Calculated properties

monoclinic Pd5 Zn6 [#12], Pt-on-Pd substitution (PtPd) (site 3 of 3), 1 in 15
functional: DFT-HSE06
density of electronic states g(E) within roughly 0.4 eV on either side of the Fermi level: 0.238 states/eV per atom

hexagonal BaTiO3, Se-on-O substitution (SeO) (site 1 of 2), 1 in 18
functional: DD-RSH-CAM
computed max. energy gap near EF: 2.324 eV
computed electronic gap between occupied and empty levels: 2.324 eV
experiment: undoped BaTiO3 (tetragonal, P4mm): band gap 3.3 eV

monoclinic Bi1 Na2 Sb1 Te4 [#10], neutral Sb on the Bi site (SbBi), 32-atom cell, from the pure elements
functional: r2SCAN+D3(BJ)-ATM+SOC
remark: doubtful: it includes the strain energy of another functional's geometry
formation energy: 0.24 eV

MnAgZn [P4/nmm]
functional: PBEsol+DMFT
largest long-lived d-shell local moment in the paramagnetic state: 0.627 μB
instantaneous d-shell moment (maximum over sites): 2.107 μB

epsilon-MoO3, Bi-on-Mo substitution (BiMo), 25% Bi
functional: DSH
remark: doubtful: differences from other cells or methods may come from unequal k-meshes, smearings or other settings
largest on-site spin moment: 0.975 μB

trigonal Bi1 Cs1 Ga1 H1 [#156]
functional: AM05
remark: doubtful: it includes the strain energy of another functional's geometry
E_f: -0.34 eV/atom

VOF [P41212], (001) surface, 4.6 Å film
functional: WC
work function: 3.65 eV

rhombohedral Au2 In2 Ni3 [#166], (0001) surface, 13.3 Å film
functional: DFT-r2SCAN
mean nearest-neighbour distance: 2.547 Å
slab thickness between the outermost nuclei: 11.74 Å
minimum nearest-neighbour distance: 2.530 Å

monoclinic Cd1 Se2 Te2 Zn3 [#8], (010) surface, 10.5 Å film
functional: DFT-PBEsol
surface energy γ: 0.28 J/m²

tetragonal Al1 Co2 Ni1 [#119], (100) surface, 9.1 Å film
functional: DFT-HSE06
remark: doubtful
work function: 4.39 eV

monoclinic Se4 V1 Zr1 [#10], two-dimensional (2D) nanosheet, 1 layer
functional: rVV10
E_f: -0.82 eV/atom

Mg2Zn4S5Se [Cm], neutral Zn-on-Mg antisite (site 2 of 2), 36-atom cell, from the pure elements
functional: DFT-r2SCAN
formation energy: 1.35 eV